Computed values

TASK run on missing As atom with added H near the Al2O3-on-As-terminated-GaAs(001) interface, 0.7 Å deep in GaAs, interface 1, top As-terminated GaAs(001)/Al2O3 interface (remark: one site in one model; its depth differs with its charge; the same calculation in HSE06 missed its lab check) finished: (0/-1) charge transition level above the VBM of GaAs = 0.47 eV
TASK run on an O vacancy near the interface of HfO2 on GaAs(110), 3.2 Å into the amorphous HfO2 from interface 1, the upper (110) face of GaAs against HfO2, at a site bonded to 4 Hf (remark: one site in one model; the same calculation in HSE06 missed its lab check) finished: (+1/0) charge transition level above the VBM of GaAs = 0.53 eV